DFT results

| Formula | Case | Theory | Remark | Result |
|---|---|---|---|---|
| clean anatase TiO$_{2}$(101) surface | surface O atom (bonded to 2 Ti, and to Si of the adsorbate; 0.2 Å above the adsorbate-free surface's top heavy atom) beside reacted SiH2I2 (split into H2ISi (on O and Ti) and I (on Ti)), coverage 0.86 per nm² | r2SCAN on r2SCAN+rVV10 geometries | other products may be lower | ground-state q$_{Bader}$(O) -1.47 e; Bader charge on O in the core-hole state, including the charge of the hole -0.89 e |
| short-circuited Mo(110)/wurtzite Al$_{0.67}$Sc$_{0.33}$N(0001)/Mo(110) capacitor | 8 cation planes thick, ordered alloy with zigzag chains of the rarer cation, at -1% biaxial strain, bcc Mo strained to fit the film, abrupt single-domain model | PBEsol on r2SCAN+rVV10 geometries | the same calculation in r2SCAN+rVV10 missed its lab check; the electrode is strained by up to 5.3%; includes any change in the interface's bonding | switching-induced shift of the electron injection barrier (P away from minus toward the electrode) 0.09 eV |